Simulation summary

## tetragonal CFeLaN [P4/nmm]
PET-OMat-S (machine-learned potential) results
V/N: 12.2 Å3/atom

## TiCo2Al2 [R3m]
BLYP results
magnetic moment: 0.22 μB/atom

## monoclinic Ca2RuRhO6 (calcium ruthenium rhodium oxide) [C2/m], (1 1 0) surface plane, t_film = 8.9 Å
GGA-PBEsol results
remark: doubtful
magnetic moment: 0.02 μB/atom

## As2Te2S [C2/m]
rev-vdW-DF2 results
remark: doubtful: the gap is so narrow that the bands may be inverted
me*: 0.18 m₀

## rhombohedral intermetallic Zr6Fe7 [R-3m]
r²SCAN results
D(E) averaged from about 0.4 eV below to about 0.4 eV above EF: 0.758 states/eV per atom
spin polarization near EF: -13.67 %
maximum atom-resolved spin moment: 2.319 μB

## Nb5Ge [Cmmm], (010) surface, 13.5 Å film
vdW-DF results
E_vac − EF: 4.21 eV

## Ca2Zn3Al [P63/mmc]
r²SCAN results
V/N: 19.9 Å3/atom

## trigonal Pt2Ge (platinum germanide) [P31m], Au at the Pt position (Au_Pt) (11-fold site), substituted fraction x = 1/18
GGA-PBEsol results
ΔE_sub: 0.37 eV

## Zr3ZnIn2 [P4/mmm], neutral Zn vacancy, 24-atom cell, from the pure elements
MACE-MPA-0 (machine-learned potential) results
formation energy E_f: 1.87 eV

## tetragonal Al2SeSi(1 1 0) surface [I-42d], t_film = 4.0 Å
r2SCAN+D3(BJ) results
computed Eg (direct): 1.745 eV

## trigonal intermetallic Ta2MoCo9(0001) surface [P-3m1], t_film = 18.6 Å
DFT-LDA results
D(E) averaged from about 0.2 eV below to about 0.2 eV above EF: 1.234 states/eV per atom

## MgRh2Zn2 [P4/mbm]
r2SCAN+SOC results
D(E) averaged from about 0.2 eV below to about 0.2 eV above EF: 0.318 states/eV per atom

## hexagonal intermetallic YCu2Zn3 [P6/mmm], Sc at the Y position (Sc_Y), substituted fraction x = 1/6
HSE results
ΔE_sub: 0.52 eV

## monoclinic P2PdS6 [C2], freestanding sheet, 1 monolayer
r2SCAN+D3(BJ) results
reciprocal of the direction-averaged inverse hole effective mass: 0.638 m₀

## intermetallic Ti3PdAl2, (100) thin film, thickness ≈ 10 Å, indexed as {110} in the underlying tetragonal cell, Zn substituted for the outermost Al
r²SCAN results
remark: doubtful
magnetic moment: 0.45 μB/atom

## monoclinic Ba2CaSSe3Sr [Pm]
GGA-PBEsol results
reciprocal of the direction-averaged inverse hole effective mass: 0.478 m₀
Voigt–Reuss–Hill shear modulus: 26.83 GPa
Young's modulus (Voigt–Reuss–Hill average): 67.25 GPa
frequency of the highest optical mode at Γ in the computed cell: 201.1 cm^-1
ΔH_mix relative to Ba2SrCaSe4 (P2/m) and Ba2SrCaS4 (P2/m): 3.081 meV atom⁻¹
Poisson's ratio (Voigt–Reuss–Hill average): 0.253

## Mn2Ni10Al3Ga [Amm2]
r²SCAN results
remark: doubtful: it includes the strain energy of another functional's geometry
E_f: -0.37 eV atom⁻¹

## gunningite (H2O5SZn), neutral O vacancy defect (Vac_O) (next to 1 H and 1 S), pure-element reservoirs, 36-atom supercell
r²SCAN results
formation energy E_f: 3.10 eV

## cubic HfGe (hafnium germanide) [Fm-3m]
r2SCAN+SOC results
D(E) averaged from about 0.2 eV below to about 0.2 eV above EF: 0.213 states/eV per atom
mean Fermi speed: 4.722 10⁵ m/s

## tetragonal intermetallic Mg2ZrSc5Ru4 [I4/mmm]
PET-MAD-S 1.6 (machine-learned potential) results
vt (polycrystal): 2.909 km/s
elastic Debye temperature θD: 359.3 K

## tetragonal SrCoNiP2 (strontium cobalt nickel phosphide) [I-4m2], neutral antisite P on the Ni sublattice (P_Ni), periodic cell with 25 atoms
r²SCAN results
D(E) averaged from about 0.4 eV below to about 0.4 eV above EF: 0.583 states/eV per atom
spin polarization near EF: -8.64 %
net μ_spin per cell: 2.673 μB
maximum atom-resolved spin moment: 0.962 μB

## V2RhPd2 [I4/mmm]
PET-OMat-S (machine-learned potential) results
lowest ω_opt(Γ) (< 0 if imaginary): 93.09 cm^-1

## Nb4WSe10 [Cm]
r2SCAN+rVV10 results
unit-cell parameter a: 5.943 Å
unit-cell parameter b: 3.431 Å
length of lattice vector c: 32.17 Å

## orthorhombic intermetallic RhCoCuAl3 [Amm2]
r²SCAN results
D(E) averaged from about 0.2 eV below to about 0.2 eV above EF: 0.496 states/eV per atom

## orthorhombic intermetallic HfZrNi4Cu6 [Immm]
GGA-PBEsol results
D(E) averaged from about 0.4 eV below to about 0.4 eV above EF: 0.588 states/eV per atom
ΔH_mix relative to ZrNi2Cu3 (P6/mmm) and HfNi2Cu3 (P6/mmm): -0.047 meV atom⁻¹

## cubic intermetallic TiRhCu4 [F-43m]
HISS results
D(E) averaged from about 0.4 eV below to about 0.4 eV above EF: 0.500 states/eV per atom

## trigonal In3GaSe4 (indium gallium selenide) [P3m1]
HSE results
computed largest energy gap near the Fermi level: 1.152 eV
computed energy separation between the highest filled and lowest empty states: 1.152 eV

## monoclinic Ba2SrCaS4 (barium strontium calcium sulfide) [P2/m]
GGA-PBEsol results
remark: doubtful
me*: 0.42 m₀

## rhombohedral LiSc2NbO6 (lithium scandium niobium oxide) [R3], neutral Nb vacancy defect (Vac_Nb), periodic cell with 40 atoms
r²SCAN results
net μ_spin per cell: 5 μB
maximum atom-resolved spin moment: 0.782 μB

## tetragonal Mg2SeTe(1 1 0) surface [I-42d], t_film = 17.5 Å
HSE results
computed band gap: 3.34 eV

## orthorhombic intermetallic ZrTi2MoZn2 [Cmmm]
HSE results
V/N: 16.7 Å3/atom

## BaRuIrGe2 [I-4m2], (100) surface, 8.5 Å film
r²SCAN results
average nearest-neighbor distance: 2.562 Å
height difference between the highest and lowest nuclei in the film: 6.849 Å
minimum interatomic distance: 2.320 Å